Simulation summary

Formula & Space group & Functional & Theoretical direct–fundamental quasiparticle gap difference (G₀W₀, electron–hole interaction neglected) [eV] \\
\hline
LiKSi$_2$O$_5$ & P2$_1$ & G₀W₀@r2SCAN & 0.09 \\